Crystal, Symmetry, System, Theory, Remark, Result
amorphous phase of In-Ga-Zn-O with 1:4:1 cation stoichiometry, -, "O atom (bonded to 3 Ga; 3.12 Å from the defect) at an O vacancy holding two H (charge 0; as two H on metals; the missing O was bonded to 1 In, 1 Ga and 1 Zn; nearest metals Zn at 2.1 Å, Ga at 2.2 Å, In at 2.6 Å, Ga at 2.8 Å and Zn at 3.1 Å)", HSE06 on r²SCAN geometries, "such values missed their lab check; a learned potential made the glass; the sign means little, as η is near 1", quadrupole coupling C_Q of ¹⁷O -3.12 MHz
RhSi, Pnma, "yttrium diffusing by the vacancy mechanism, on Rh's site, paired with a vacancy of Rh, axes b < a < c", r2SCAN meta-GGA, -, Bader charge of Y (at the transition state) 1.67 e; magnetic moment of Y (at the transition state) 0 μB; relaxation volume (at the transition state) 16.5 Å³; shortest Y-Si distance (at the transition state) 2.74 Å; shortest Y-Rh distance (at the transition state) 2.77 Å
Ge(001)-2x1:Cl, -, "neutral Pb atom on Ge's site, 1.28 nm² cell", r²SCAN+rVV10, this method missed its lab check, segregation energy from the ninth atomic layer to the sixth atomic layer (negative if favourable) -0.01 eV
the aqueous cleavage of the Ge-Si bond of Ge(SiH3)(OH)2-SiH3 (a cluster model of SiGe) by HF, -, "4 further explicit waters, etchant at 1 mol/L, direct path with no adduct", ωB97M-V/SMD//B3LYP-D4, this method missed its lab check, electronic energy of the reactant complex relative to the separated reactants -47.0 kJ/mol; electronic energy of the first transition state relative to the separated reactants (Ge-F forms and Ge-Si breaks) 83.4 kJ/mol; electronic energy of the intermediate relative to the separated reactants (with the bond broken and a new group on the center) 80.2 kJ/mol; electronic energy of the second transition state relative to the separated reactants (2 H transfers) 96.2 kJ/mol; electronic energy of the product complex relative to the separated reactants -75.7 kJ/mol
α-Bi2Se3, -, "Sb(Bi) defect, in the growth that favours it most, with chemical potentials relative to the elements of 0 eV for Sb and -0.37 eV for Bi", r²SCAN+rVV10 with HSE06 band edges, not converged with the cell's size; not checked against measurements, formation energy with Fermi level at valence band top (charge +2) 0.82 eV
amorphous gallium zinc oxide with an atomic Ga:Zn ratio of 1:1, -, "O atom (of a hydroxyl; neighbours Zn at 1.96 Å (which has 5 O), Zn at 2.08 Å (4 O); H at 0.970 Å; 0.97 Å from the defect) at interstitial H (charge -1; as a hydroxyl; nearest metals Ga at 2.5 Å, Zn at 2.6 Å, Zn at 2.8 Å, Zn at 2.8 Å and Ga at 3.1 Å)", r2SCAN meta-GGA, "such values missed their lab check; a learned potential made the glass; metals trap two of the electrons; includes a lasting rearrangement of the glass; the sign means little, as η is near 1", quadrupole coupling C_Q of ¹⁷O 6.51 MHz; field-gradient asymmetry η 0.93
"bare tetragonal SrTiO3(001), TiO2-ended", -, "ordered monolayer of the amine C10H6F17N (R-NH2 → RNH2*, R = 1H,1H,2H,2H-perfluorodecyl), 3.3 molecules per nm², 1 per cell", BEEF-vdW on rev-vdW-DF2 geometries, not checked against measurements, "reaction energy per molecule (from the uncoated surface and the gas, negative if favourable) -1.66 eV"
"H loss from cyclo[C(CH)CCCHCH(O)]* to the surface, giving cyclo[C(CH)CCCCH(O)]* + H*, on Ir(100)", -, -, RPBE//rev-vdW-DF2, not checked against measurements, reaction energy (each species adsorbed separately) 0.48 eV
2H-MoSe2 (P63/mmc) substitutionally doped with titanium to 6.7×10²⁰ cm⁻³ (4.17% of the molybdenum sites), -, "bulk layered crystal, periodic array of neutral dopants, at the undoped r2SCAN+rVV10 lattice, no spin-orbit coupling", HSE06 on r²SCAN+rVV10 geometries, not checked against measurements; its carriers are neither clearly free nor bound, shift of the conduction band edge on doping (aligned at the host's cores) 0.055 eV; spectral weight kept by the conduction band edge 97 %; share of the conduction band edge on Ti 0.4 %
Hf/W(100) (single adatom), -, -, transition-state theory on PBEsol with r²SCAN+rVV10's prefactor, the same calculation in r2SCAN+rVV10 missed its lab check on barriers, rate per path of hopping in the second easiest direction (25 °C) 1.8e-20 s⁻¹; rate per path of hopping in the second easiest direction (100 °C) 5.5e-14 s⁻¹; rate per path of hopping in the second easiest direction (250 °C) 1.3e-06 s⁻¹; rate per path of hopping in the second easiest direction (400 °C) 0.017 s⁻¹
(101) surface of α-cristobalite SiO2 with 4.9 Q³ silanols/nm², -, "band of the antisymmetric N-H stretch of NH2 bonded to Hf (one mode per cell) at the reacting site after the step O-HfI3* + NH3 → O-HfI2(NH2)* + HI (earlier: HfI4 binds at O-H and loses I as HI), 1.6 nm² cell", rev-vdW-DF2, the product may have lower forms, mean length of the stretching bonds 1.024 Å
BN, F-43m, "B on N's site, net spin 2 μB at charge 0 and 1 μB at charge -1", HISS, the spin is unsure; such values missed their lab check, vertical emission energy if radiative (electron capture at charge 0) 2.81 eV; vertical photoionization energy (electron release from charge -1) 4.50 eV; vertical emission energy if radiative (hole capture at charge -1) 2.15 eV; vertical photoionization energy (hole release from charge 0) 3.85 eV